First-principles data

O-atom loss on electron ionization of gaseous ZrO(OH)2 (products: Zr(OH)2⁺ + O + 2 e⁻) / CCSD(T)//ωB97X-D3(BJ) (remark: not checked against measurements) / reaction threshold energy from thermochemistry at 0 K 13.75 eV
fragmentation of an isolated WF(OH) molecule into WF⁻ and OH upon electron attachment / r2SCAN-D4//ωB97X-D3(BJ) (remark: not checked against measurements; a ground state's spin is unsure) / reaction threshold energy from thermochemistry at 0 K 3.98 eV